At the r²SCAN+rVV10 level, Ga2 N4 W1 [P2₁] shows a crystallographic density Dx of 7.90 g/cm^3, an energy above the convex hull of competing phases of 106 meV per atom and an E_coh of 5.33 eV atom⁻¹. According to r²SCAN+rVV10, Ca3 N1 O1 Pm3 Tl2 [P4mm] has a crystallographic density Dx of 7.01 g/cm^3, an energy above the convex hull of competing phases of -6 meV per atom and a D(EF) of 0.03 per eV per atom. According to r²SCAN+rVV10, CoSiTe4 [P21] has a crystallographic density Dx of 6.26 g/cm^3, an energy above the convex hull of competing phases of 64 meV per atom, an E_coh of 3.41 eV atom⁻¹ and a D(EF) of 0.13 per eV per atom. At the r²SCAN+U+rVV10 level, O5 Sb2 Zn2 [P2₁/c] (no spin) shows a crystallographic density Dx of 5.47 g/cm^3. According to r²SCAN, Br3 C1 Cs4 N1 [R3m] has a crystallographic density Dx of 3.41 g/cm^3, an energy above the convex hull of competing phases of 40 meV per atom and an E_coh of 3.59 eV atom⁻¹. According to r²SCAN, O4 Pt1 Si1 [Imma] has a crystallographic density Dx of 6.37 g/cm^3, an energy above the convex hull of competing phases of 210 meV per atom and an E_coh of 5.23 eV atom⁻¹. At the r²SCAN+rVV10 level, Cu1 Hf1 Ta1 Te5 [C2/m] shows a crystallographic density Dx of 7.65 g/cm^3, an energy above the convex hull of competing phases of 33 meV per atom, an E_coh of 4.50 eV atom⁻¹ and a D(EF) of 0.09 per eV per atom. According to r²SCAN, LaSn3Si3 [R-3] has a crystallographic density Dx of 5.62 g/cm^3, an energy above the convex hull of competing phases of 68 meV per atom, an E_coh of 4.21 eV atom⁻¹ and a D(EF) of 0.40 per eV per atom. At the PBEsol level, Al8 Fe3 Ru1 [P4₂/mnm] shows a crystallographic density Dx of 5.24 g/cm^3, an energy above the convex hull of competing phases of 17 meV per atom and a D(EF) of 0.10 per eV per atom. According to r²SCAN+rVV10, O7 Ta2 W1 [P2₁/c] has a crystallographic density Dx of 9.39 g/cm^3, an energy above the convex hull of competing phases of 10 meV per atom, an E_coh of 7.33 eV atom⁻¹ and a D(EF) of 0.06 per eV per atom. At the r²SCAN+rVV10 level, Bi2RuO5 [P21/c] shows a crystallographic density Dx of 9.73 g/cm^3, an energy above the convex hull of competing phases of 50 meV per atom, an E_coh of 4.51 eV atom⁻¹ and a D(EF) of 0.20 per eV per atom. According to r²SCAN+rVV10, FeTa2Te6 [C2/m] has a crystallographic density Dx of 8.08 g/cm^3, an energy above the convex hull of competing phases of 17 meV per atom and a D(EF) of 0.24 per eV per atom.